DFT results

[transition-state theory on r2SCAN+rVV10 (no better than guessing on published processes)] bare TiN(100) substrate compared with an amorphous Si₃N₄ substrate exposing 4.3 NH₂ and 4.3 NH sites per nm², initial uptake of bis(ethylcyclopentadienyl)ruthenium after the inhibitor pivalic acid (100 Pa; a layer with a one-molecule gap in each cell wherever it stays), under 10 Pa of precursor (remark: this method missed its lab check on sticking probabilities; first steps on ideal surfaces, not a film's selectivity; one patch of a glass that a learned potential made; the slab has a lower form; this approach missed its lab check on selectivity; uptake on Si3N4 may be too high; uptake on TiN(100) may be too low): log10 of the uptake rate on TiN(100) over that on Si3N4 (150 °C) = -40.5, log10 of the uptake rate on TiN(100) over that on Si3N4 (250 °C) = -32.6, log10 of the uptake rate on TiN(100) over that on Si3N4 (350 °C) = -27.3